DFT results

RhZnSn (P4/nmm) by DFT (r2SCAN) → electric field gradient Vzz at Rh -6.04 ×10²¹ V/m², η of the EFG at Rh 0.00, electric field gradient Vzz at Zn -1.19 ×10²¹ V/m², η of the EFG at Zn 0.00, size of the Zn NMR quadrupolar coupling CQ 3.52 MHz, Zn NQR frequency ν_NQR (highest line) 1.06 MHz
PdIr2La4 (#12) by DFT (r2SCAN) → electric field gradient Vzz at Pd -12.9 ×10²¹ V/m², η of the EFG at Pd 0.44, size of the Pd NMR quadrupolar coupling CQ 206 MHz, Pd NQR frequency ν_NQR (highest line) 59.7 MHz
Ga2PdRu (#123) by DFT (r2SCAN) → electric field gradient Vzz at Ru 0.59 ×10²¹ V/m², η of the EFG at Ru 0.00, size of the Ru NMR quadrupolar coupling CQ 6.51 MHz, Ru NQR frequency ν_NQR (highest line) 1.95 MHz, electric field gradient Vzz at Pd 5.50 ×10²¹ V/m², η of the EFG at Pd 0.00
AcAuAsH (P3m1) by DFT (r2SCAN) → electric field gradient Vzz at H 0.185 ×10²¹ V/m², η of the EFG at H 0.00, size of the H NMR quadrupolar coupling CQ 0.013 MHz, H NQR frequency ν_NQR (highest line) 0.010 MHz
C10H8BrN3O2 (P-1) by r²SCAN+rVV10 → electric field gradient Vzz at Br 87.6 ×10²¹ V/m², η of the EFG at Br 0.13, size of the Br NMR quadrupolar coupling CQ 654 MHz, Br NQR frequency ν_NQR (highest line) 328 MHz
TiCoRbTe3 (#11) by r²SCAN+rVV10 → electric field gradient Vzz at Rb -3.27 ×10²¹ V/m², η of the EFG at Rb 0.05, size of the Rb NMR quadrupolar coupling CQ 10.6 MHz, Rb NQR frequency ν_NQR (highest line) 5.28 MHz, electric field gradient Vzz at Co 3.13 ×10²¹ V/m², η of the EFG at Co 0.62
Mn2PaSi2C (#123) by DFT (r2SCAN) → electric field gradient Vzz at C 0.06 ×10²¹ V/m², η of the EFG at C 0.71
AgCaF4 (#88) by DFT (r2SCAN) → electric field gradient Vzz at Ag -10.4 ×10²¹ V/m², η of the EFG at Ag 0.00, electric field gradient Vzz at Ca 0.77 ×10²¹ V/m², η of the EFG at Ca 0.00, size of the Ca NMR quadrupolar coupling CQ 0.761 MHz, Ca NQR frequency ν_NQR (highest line) 0.163 MHz
Sn3CuNb12 (#47) by DFT (r2SCAN) → electric field gradient Vzz at Cu -0.68 ×10²¹ V/m², η of the EFG at Cu 0.68, size of the Cu NMR quadrupolar coupling CQ 3.64 MHz, Cu NQR frequency ν_NQR (highest line) 1.96 MHz
Rb2SeBr4Cl2 (#139) by r²SCAN+rVV10 → electric field gradient Vzz at Br 46.6 ×10²¹ V/m², η of the EFG at Br 0.00, size of the Br NMR quadrupolar coupling CQ 348 MHz, Br NQR frequency ν_NQR (highest line) 174 MHz, electric field gradient Vzz at Cl 21.4 ×10²¹ V/m², η of the EFG at Cl 0.00
NaTlCl4 (I41/a) by r²SCAN+rVV10 → electric field gradient Vzz at Cl 19.9 ×10²¹ V/m², η of the EFG at Cl 0.09, size of the Cl NMR quadrupolar coupling CQ 39.4 MHz, Cl NQR frequency ν_NQR (highest line) 19.7 MHz
Ti3Fe3N (Fd-3m) by DFT (r2SCAN) → electric field gradient Vzz at Ti -2.47 ×10²¹ V/m², η of the EFG at Ti 0.50, size of the Ti NMR quadrupolar coupling CQ 14.7 MHz, Ti NQR frequency ν_NQR (highest line) 3.07 MHz, electric field gradient Vzz at N -0.16 ×10²¹ V/m², η of the EFG at N 0.00
AgRhSc2 (#123) by DFT (r2SCAN) → electric field gradient Vzz at Sc -1.58 ×10²¹ V/m², η of the EFG at Sc 0.43, size of the Sc NMR quadrupolar coupling CQ 8.43 MHz, Sc NQR frequency ν_NQR (highest line) 1.77 MHz, electric field gradient Vzz at Rh -1.00 ×10²¹ V/m², η of the EFG at Rh 0.00
BaRhBiAs (P4/nmm) by r²SCAN+rVV10 → electric field gradient Vzz at Ba -6.54 ×10²¹ V/m², η of the EFG at Ba 0.00, size of the Ba NMR quadrupolar coupling CQ 37.3 MHz, Ba NQR frequency ν_NQR (highest line) 18.7 MHz, electric field gradient Vzz at Rh -0.77 ×10²¹ V/m², η of the EFG at Rh 0.00
manganostibite (Mn7SbO12As) by r²SCAN+U → electric field gradient Vzz at Sb -2.24 ×10²¹ V/m², η of the EFG at Sb 0.70, size of the Sb NMR quadrupolar coupling CQ 29.4 MHz, Sb NQR frequency ν_NQR (highest line) 8.18 MHz, electric field gradient Vzz at As 1.50 ×10²¹ V/m², η of the EFG at As 0.29
VCrO2Cl2 (#25) by r²SCAN+U+rVV10 → electric field gradient Vzz at Cr -4.12 ×10²¹ V/m², η of the EFG at Cr 0.13, size of the Cr NMR quadrupolar coupling CQ 14.9 MHz, Cr NQR frequency ν_NQR (highest line) 7.49 MHz, electric field gradient Vzz at V -6.55 ×10²¹ V/m², η of the EFG at V 0.26
Al2ZnAg (#12) by DFT (r2SCAN) → electric field gradient Vzz at Al -0.83 ×10²¹ V/m², η of the EFG at Al 0.42, size of the Al NMR quadrupolar coupling CQ 2.96 MHz, Al NQR frequency ν_NQR (highest line) 0.860 MHz
Cu2Nb3Ti2 (#12) by DFT (r2SCAN) → electric field gradient Vzz at Ti -0.21 ×10²¹ V/m², η of the EFG at Ti 0.39, size of the Ti NMR quadrupolar coupling CQ 1.24 MHz, Ti NQR frequency ν_NQR (highest line) 0.262 MHz, electric field gradient Vzz at Cu -1.81 ×10²¹ V/m², η of the EFG at Cu 0.95
K3NaOsO6 (R-3c) by DFT (r2SCAN) → electric field gradient Vzz at K -1.89 ×10²¹ V/m², η of the EFG at K 0.67, size of the K NMR quadrupolar coupling CQ 2.75 MHz, K NQR frequency ν_NQR (highest line) 1.48 MHz, electric field gradient Vzz at Na -1.58 ×10²¹ V/m², η of the EFG at Na 0.00
Th2AgLi3Te6 (#12) by r²SCAN+rVV10 → electric field gradient Vzz at Ag 0.85 ×10²¹ V/m², η of the EFG at Ag 0.41, electric field gradient Vzz at Th 0.24 ×10²¹ V/m², η of the EFG at Th 0.64, size of the Th NMR quadrupolar coupling CQ 18.0 MHz, Th NQR frequency ν_NQR (highest line) 5.06 MHz
GaIr6Fe5 (#65) by DFT (r2SCAN) → electric field gradient Vzz at Ga -0.10 ×10²¹ V/m², η of the EFG at Ga 0.94, size of the Ga NMR quadrupolar coupling CQ 0.399 MHz, Ga NQR frequency ν_NQR (highest line) 0.227 MHz
UAcYO6 (#163) by DFT (r2SCAN) → electric field gradient Vzz at Y 7.81 ×10²¹ V/m², η of the EFG at Y 0.00, electric field gradient Vzz at Ac 6.50 ×10²¹ V/m², η of the EFG at Ac 0.00, electric field gradient Vzz at U 35.7 ×10²¹ V/m², η of the EFG at U 0.00
CuZrSc (#107) by DFT (r2SCAN) → electric field gradient Vzz at Sc -0.90 ×10²¹ V/m², η of the EFG at Sc 0.00, size of the Sc NMR quadrupolar coupling CQ 4.81 MHz, Sc NQR frequency ν_NQR (highest line) 1.03 MHz, electric field gradient Vzz at Zr -0.61 ×10²¹ V/m², η of the EFG at Zr 0.00
Pd5Ni (#155) by DFT (r2SCAN) → electric field gradient Vzz at Ni 4.79 ×10²¹ V/m², η of the EFG at Ni 0.00, size of the Ni NMR quadrupolar coupling CQ 18.8 MHz, Ni NQR frequency ν_NQR (highest line) 9.38 MHz